The (110) surface plane of Mo2RhNi (Pmmm) (d_slab = 11.0 Å) was studied in DFT (PBEsol), where its γ_surf equals 2.71 J/m^2.

The (010) surface plane of Cu2ZnSiSSe3 (Cm) (d_slab = 7.7 Å) was studied in DFT (LDA) (remark: doubtful: it includes the strain energy of another functional's geometry), where its γ_surf equals 0.72 J/m^2.

The (010) surface plane of Rh5Sn (Cmmm) (d_slab = 17.4 Å) was studied in DFT (LDA) (remark: doubtful: it includes the strain energy of another functional's geometry), where its γ_surf equals 3.18 J/m^2.

Within PET-OMat-S (machine-learned potential), the (10-10) surface plane of La3Bi2Se (P-3m1) (d_slab = 7.8 Å) is found to have a γ_surf of 0.95 J/m^2.

The (10-10) surface plane of Y3PTe2 (P-3m1) (d_slab = 3.6 Å) was studied in AM05 (remark: doubtful: it includes the strain energy of another functional's geometry), where its γ_surf equals 1.03 J/m^2.

Within hybrid DFT (HSE06), the (001) surface plane of FeRh2Al8 (Immm) (d_slab = 5.3 Å) (remark: not the ground state; doubtful: it includes the strain energy of another functional's geometry) is found to have a γ_surf of 1.83 J/m^2.

The (010) surface of Hf5Zr2N2 (C2/m) (8.8 Å film) was studied in r2SCAN+SOC (remark: doubtful: it includes the strain energy of another functional's geometry), where its γ_surf equals 1.71 J/m^2.

The (001) surface plane of Au5Zn2Al2 (C2/m) (d_slab = 10.4 Å) was studied in PET-OMAD-S (machine-learned potential), where its γ_surf equals 0.77 J/m^2.

The (11-20) surface plane of BaZnGa (P63/mmc) (d_slab = 10.9 Å) was studied in DFT (PBEsol), where its γ_surf equals 0.75 J/m^2.

The (110) surface plane of Sr2P2O7 (C2/m) (d_slab = 11.4 Å) was studied in hybrid DFT (HSE06), where its γ_surf equals 0.48 J/m^2.

The (110) surface plane of chalcopyrite CuBSe2 (d_slab = 5.6 Å) was studied in hybrid DFT (HSE06), where its γ_surf equals 0.27 J/m^2.

The (100) surface plane of Hg3SSe2 (Cmc21) (d_slab = 12.8 Å) was studied in Stillinger-Weber (force field), where its γ_surf equals 0.54 J/m^2.

The (11-20) surface plane of HfZrBiSb (P-3m1) (d_slab = 8.2 Å) was studied in PET-OMAD-S (machine-learned potential), where its γ_surf equals 1.08 J/m^2.

The (001) surface plane of Ti3B3N (Cmcm) (d_slab = 7.5 Å) was studied in DFT (PBEsol), where its γ_surf equals 3.59 J/m^2.

The (110) surface plane of Cs2BiF6 (Fm-3m) (d_slab = 9.9 Å) was studied in DFT (r2SCAN), where its γ_surf equals 0.08 J/m^2.

Within DFT (PBEsol), the (101) surface plane of Ti2Co2Pd (P4/mbm) (d_slab = 7.9 Å) is found to have a γ_surf of 2.37 J/m^2.

Within DFT (r2SCAN), the (11-20) surface plane of Ti2TaMo3 (P3m1) (d_slab = 4.5 Å) is found to have a γ_surf of 2.60 J/m^2.

The (001) surface plane of TiTa2Ge6 (C222) (d_slab = 20.2 Å) was studied in PET-OMAD-S (machine-learned potential), where its γ_surf equals 1.83 J/m^2.

The (110) surface plane of TiSnS4 (Imma) (d_slab = 10.0 Å) was studied in DFT (r2SCAN), where its γ_surf equals 0.34 J/m^2.

The (11-20) surface plane of Al5PAsSb3 (R3m) (d_slab = 6.3 Å) was studied in MACE-MPA-0 (machine-learned potential), where its γ_surf equals 0.49 J/m^2.

Within PET-OMat-S (machine-learned potential), the (110) surface plane of Ba3In2Ge4 (C2/m) (d_slab = 8.4 Å) is found to have a γ_surf of 0.46 J/m^2.

Within r2SCAN+D3(BJ), the (100) surface of V2Pd (P4/nmm) (4.4 Å film) (remark: doubtful: it includes the strain energy of another functional's geometry) is found to have a γ_surf of 2.83 J/m^2.

Within r2SCAN+SOC, the (11-20) surface plane of TaNb3C2N2 (P-6m2) (d_slab = 4.5 Å) (remark: doubtful: it includes the strain energy of another functional's geometry) is found to have a γ_surf of 3.04 J/m^2.

Within DFT (LDA), the (100) surface plane of USbS (P4/nmm) (d_slab = 4.0 Å) (remark: doubtful: it includes the strain energy of another functional's geometry) is found to have a γ_surf of 0.98 J/m^2.

Within DFT (LDA), the (100) surface plane of NbPd (C2/m) (d_slab = 4.5 Å) (remark: doubtful: it includes the strain energy of another functional's geometry) is found to have a γ_surf of 2.07 J/m^2.

The (11-20) surface of RuRh2 (P-3m1) (4.0 Å film) was studied in hybrid DFT (HSE06) (remark: doubtful: it includes the strain energy of another functional's geometry), where its γ_surf equals 2.61 J/m^2.

Within hybrid DFT (HSE06), the (100) surface of ZnTiO3 (P-1) (9.9 Å film) is found to have a γ_surf of 0.46 J/m^2.

The (001) surface plane of BaWO4 (P21/m) (d_slab = 21.8 Å) was studied in PET-OMAD-S (machine-learned potential), where its γ_surf equals 0.29 J/m^2.

Within DFT (r2SCAN), the (11-20) surface plane of K4CdBi2 (R-3m) (d_slab = 12.2 Å) is found to have a γ_surf of 0.25 J/m^2.

The (110) surface plane of Cs2OsCl6 (Fm-3m) (d_slab = 10.8 Å) was studied in DFT (r2SCAN), where its γ_surf equals 0.10 J/m^2.

The (010) surface of Ca2SiS4 (Fddd) (11.9 Å film) was studied in hybrid DFT (HSE06), where its γ_surf equals 0.63 J/m^2.

The (100) surface plane of Zr2AlSi2 (Immm) (d_slab = 7.7 Å) was studied in PET-OMAD-S (machine-learned potential), where its γ_surf equals 1.81 J/m^2.